Simulation summary

According to LAK on r²SCAN geometries, a Zn atom (bonded to 4 O; 3.22 Å from the defect) at interstitial H (charge +1; as a hydroxyl; nearest metals In at 2.4 Å, In at 2.4 Å, Ga at 2.4 Å, Zn at 2.6 Å and Zn at 3.2 Å) in amorphous In-Ga-Zn-O (In:Ga:Zn = 3:1:2) (remark: such values missed their lab check; a learned potential made the glass) has a C_Q(⁶⁷Zn) of -22.2 MHz.
According to ωB97M-V without VV10//ωB97X-D3(BJ), gaseous AsMe2(OSiMe3) (name: dimethyl(trimethylsiloxy)arsine) has an electric dipole moment of 0.74 D.
At the G0W0@ωB97X-D3(BJ)//ωB97X-D3(BJ) level, gaseous InMe(NCO) (name: (isocyanato)(methyl)indium) (remark: not checked against measurements) shows a binding energy of occupied level 1, counted from the highest, with levels of like energy grouped of 8.1 eV, a binding energy of occupied level 2, counted from the highest, with levels of like energy grouped of 10.4 eV, a binding energy of occupied level 3, counted from the highest, with levels of like energy grouped of 10.7 eV, a binding energy of occupied level 4, counted from the highest, with levels of like energy grouped of 11.2 eV, a binding energy of occupied level 5, counted from the highest, with levels of like energy grouped of 12.0 eV and a binding energy of occupied level 6, counted from the highest, with levels of like energy grouped of 14.6 eV.
According to rev-vdW-DF2 on r²SCAN+rVV10 geometries, the reaction Si-O + H2S → Si-SH + H-O of one molecule with one Si-O bond in FSG (SiOF) with 7 at.% F (modeled as Si36F8O68) (at one 1.59 Å bond picked as typical, with the attacked Si bonded to 1 F and 3 O, and the leaving O to 2 Si at an angle of 153° to the bond) (remark: barely checked against measurements; the glass is a bond-switching model; probably about 0.2 eV too low, to judge by coupled cluster on molecules; the attacked bond doesn't fully break) has a saddle-point energy (isolated molecule + pristine glass taken as zero) of 1.85 eV and an activation energy E_a from the lowest-energy pre-reaction state at the bond of 2.10 eV.
At the RPBE on r²SCAN geometries level, one impact of a neutral 50 eV Ar atom on (101) face of α-cristobalite SiO2, hydroxylated with 4.9 single silanols per nm², then loaded with 2.5 HF per nm² (incident along the normal, on a line that passes 1.30 Å from O 1.1 Å below the top and 0.26 Å from Si 2.1 Å below the top, slab at 0 K) (remark: not checked against measurements; a longer run might end differently; one trajectory, not a mean) shows a reaction energy for initial slab + free projectile → relaxed slab + outgoing species at rest of 4.19 eV.
According to PBEsol ΔSCF on r²SCAN+rVV10 geometries, an N atom (in C10H24N3W; bonded to C and W) of the adsorbed product of the step O-H* + W(NtBu)2(NMe2)2 → O-W(NtBu)2(NMe2)* + HNMe2 on hydroxylated monoclinic HfO2(-111) surface (2.3 terminal OH/nm², 2.3 bridging OH/nm²) (coverage 0.76 per nm²) (remark: not checked against measurements; the product may have lower forms) has a core-level N 1s binding-energy shift (relative to N bonded to C and W in gaseous W(NtBu)2(NMe2)2) of 0.23 eV.
According to r²SCAN+rVV10, one Kr atom in Zr2Al2O7 (amorphous) (at one cell's lowest site, centred 1.58 Å from the nearest atom of the undisturbed glass, closest contact Kr to O 2.58 Å, at rest) (remark: a learned potential made the glass; bonds of the glass change) has a highest harmonic eigenfrequency of the guest with the glass immobilised of 190 1/cm, a 2nd highest harmonic frequency of the guest (host atoms fixed) of 140 1/cm and a guest harm. vib. freq. (3rd highest, glass fixed) of 120 1/cm.
According to LC-ωPBE-D3(BJ)/SMD//B3LYP-D4, rupture of the B-O bond between BF3 and OSiH3 in the monoanionic borosilicate glass cluster by H2O in water (3 further explicit waters, in pure water, direct path with no adduct) (remark: this method missed its lab check) has a Gibbs free energy barrier at 25 °C (largest rise from the reactants or any preceding minimum) of 171.0 kJ/mol and a common logarithm of the transition-state theory (TST) rate per bond per second in pure water at 25 °C of -17.2.
At the DFT (r2SCAN) level, Si at the Σ13 (510) symmetric tilt boundary with a [001] tilt axis in bcc tungsten (interstitial, 3.91 solute atoms per nm²) shows a d_min(Si-W) of 2.50 Å, a Bader-analysis charge state of the silicon solute (negative = electrons gained) of -0.57 e and a dilation normal to the GB plane relative to the clean GB of 0.33 Å.
According to PBEsol on r²SCAN+rVV10 geometries, a polar Pca2_1 HfO2(001) slab between the (110) faces of two tungsten electrodes shorted together (8 cation planes thick, bcc W strained to fit the film, abrupt single-domain model, polarization counted from cubic fluorite, with 1/2 O added for each outermost cation at its top interface, polarized toward the top interface) (remark: not checked against measurements; includes any change in the interface's reconstruction) has an uncorrected change in energy on oxygen uptake by the stoichiometric interface, with O2 at 0 K as reference of -4.01 eV per O added.
According to DFT (r2SCAN), potassium replacing silicon in rhodium silicide [#62] (rich limits set by the pure elements or spontaneous vacancies, ignoring other compounds) (remark: not checked against measurements) has a dissolution energy of K from bulk K (Rh-rich) of 3.86 eV and a dissolution energy of K from bulk K (Si-rich) of 5.56 eV.
According to HSE06-D3(BJ)//r²SCAN+rVV10, the etch step (*N)(*O)2Si(NH2) + HF(g) + HF(g) → (*N)(*O)SiF(NH2) + *OH + HF(g) (HF breaking the Si-O back bond, with a second HF as the proton's relay) on Si2N2O (amorphous, surface groups per nm²: 1.7 NH2, 3.4 OH, 3.4 NH) (at the Si that starts bonded to O at 1.63, O at 1.64, N at 1.71 and N at 1.72 Å, whose 1.63 Å bond breaks, 1.18 nm² cell) (remark: r2SCAN+rVV10 missed its lab check on barriers; a better way to the gas may need less; a higher saddle may lie on the way; its edge-sharing tetrahedra may be unusually reactive; one patch of a glass that a learned potential made; one site of one small amorphous model; the surface is metastable, as it has a lower form) has an overall reaction barrier, taken as the greatest climb from any state to a later one on the energy profile including desorption of 1.35 eV.
At the ωB97X-D3(BJ) level, the reactant complex of the gas-phase silylation WH2Cp2 + Si2Cl6 → WH(SiCl3)Cp2 + SiHCl3 (singlet) shows a Si-H internuclear distance for the bond formed in going from reactants to products of 2.93 Å and a Mayer bond order of the new Si–H bond made by the reaction of 0.03.
According to DFT (r2SCAN), Ge substituting for Ta in amorphous Ta50Si20N30 (mean over sites) (remark: a learned potential made the glass) has a QTAIM charge of Ge of -0.03 e, an atomic volume of Ge from Bader analysis of 16.5 Å³, a local magnetic moment of Ge of 0 μB and a nearest-neighbor distance of Ge of 2.14 Å.
At the r²SCAN with semicore states level, an O atom (bonded to 2 In and 2 Zn at 1.98 to 2.25 Å) in amorphous In-Ga-Zn oxide (In:Ga:Zn = 5:1:6) (defect-free, quenched sample 7) (remark: such values missed their lab check; a learned potential made the glass) shows a ¹⁷O quadrupolar coupling constant C_Q of -1.40 MHz.
According to transition-state theory on RPBE//r²SCAN+rVV10, the etch step (*N)2(*NH)SiF + HF(g) + NH3(g) → (*N)(*NH)SiF2 + *NH + NH3(g) (HF breaking the Si-N back bond (to *N), with NH3 as the proton's relay) on β-Si3N4(0001) with 6.0 NH2 and 6.0 NH per nm² (1.50 nm² cell) (remark: r2SCAN+rVV10 missed its lab check on barriers; a higher saddle may lie on the way; the saddle covers only a later part of the step) has a common logarithm of the elementary-step rate constant in s⁻¹ at 25 °C, referenced to the adsorbed state of -11.4, a common logarithm of the elementary-step rate constant in s⁻¹ at 250 °C, referenced to the adsorbed state of -1.1 and a common logarithm of the elementary-step rate constant in s⁻¹ at 600 °C, referenced to the adsorbed state of 4.4.
According to one-shot HSE06 on r²SCAN+rVV10 orbitals and geometries, a polar o-phase (Pca21) Hf0.5Zr0.5O2 (100) film with 6 layers of metal ions and vacuum on both sides (polar axis c, Hf and Zr in alternate planes, 1×2 cell, bare, doped with 1 La for Hf and 1 F for O per 51 Å² cell, dopants in the outermost cation layer at the face with the lower vacuum level before doping) (remark: the same calculation in r2SCAN+rVV10 missed its lab check; the doped film is only metastable) has an E_seg vs. slab center (negative favors segregation) of -2.215 eV per La.
At the DFT (r2SCAN) level, decohesion between adjacent (10-11) planes in aluminum nitride [#186] (wurtzite structure, cut between atomic planes 0.39 Å apart, with Al outermost on both sides) (remark: may depend on the slab's thickness) shows a largest local moment μ_max in the unrelaxed, widely separated halves of 0.32 μB.
According to r²SCAN + one-dimensional multiphonon theory with HSE06 coupling, an oxygen monovacancy next to sulfur replacing oxygen in beta-gallium oxide (on the O site with 3 Ga neighbours at a mean 1.91 Å and the O site with 4 Ga neighbours at a mean 2.01 Å, net spin 0 μB at charge +2 and 1 μB at charge +1, in a metastable form at charge +1) (remark: one charge is never the lowest (negative U); one charge would lose its carrier to a band; from an extrapolated curve; such values missed their lab check badly, and real capture can be far faster) has an electron capture cross-section σ_n at 300 K via direct multiphonon emission, defect charge q = +2 before capture of 8e-15 cm².
At the RPBE on rescaled r²SCAN geometries level, B at a vacancy trap on the Si sublattice of titanium disilicide [#63] (the lowest of the inequivalent Si sites, B next to 2 Si and 6 Ti) (remark: not checked against measurements) shows an interstitial B–vacancy binding energy without zero-point correction (positive = attractive) of 2.47 eV and an E_b(B–vacancy) for interstitial B (positive = bound, incl. r²SCAN ZPE) of 2.52 eV.
According to DFT (r2SCAN), a single interstitial Zn atom in a-La2O3 (mean over cells' lowest sites) (remark: not checked against measurements; a learned potential made the glass; charge or spin leaves the guest in some cells) has a (2+/0) transition level above the valence band of 2.67 eV.
At the DFT (r2SCAN) level, Cu6Sn5 [#15] (η′-phase structure, axes b < c < a, β = 98°, in shear on (110) along [1-10], other stresses relaxed) shows a strain perpendicular to the slip plane at a shear strain of 1.4% of 0.0 %, a strain perpendicular to the slip plane at a shear strain of 3.5% of 0.1 %, a strain perpendicular to the slip plane at a shear strain of 7% of 0.4 %, a strain perpendicular to the slip plane at a shear strain of 10.5% of 0.8 %, a strain perpendicular to the slip plane at a shear strain of 14% of 1.3 % and a strain perpendicular to the slip plane at a shear strain of 17.5% of 1.9 %.
At the r²SCAN-D4/SMD//B3LYP-D4 level, HF2⁻-mediated Ti–O bond scission in the TiO2 model cluster Ti(OH)3-OTi(OH)3 in water (1 further explicit water, etchant at 1 mol/L, a path on which the metal first binds the new group) (remark: this method missed its lab check; the change with temperature is unreliable; the metal has fewer neighbors than in many solids, so may react far more easily than its film; the metal may hold too few waters; with so few waters the barrier may be far off; ωB97M-V's barriers on metals are below measured ones; forms with a further bridge, which can be much lower, were left out) shows a base-10 logarithm of the per-bond Eyring rate in s⁻¹ at 80 °C and an etchant concentration of 1 mol L⁻¹ of 5.5.
At the r²SCAN+rVV10//rev-vdW-DF2 level, the reaction Ir(MeCp)(cod)* → Ir(cod)* + (MeCp)* on Ir(111) precovered with 7.4 O per nm² (1.61 nm² cell, cod: 1,5-cyclooctadiene) (remark: the same calculation in rev-vdW-DF2 missed its lab check on clean surfaces' barriers; any barrier to entering the layer is left out; DFT didn't follow the whole path) shows an energy of the activated complex relative to the reactant in the gas phase of -0.02 eV.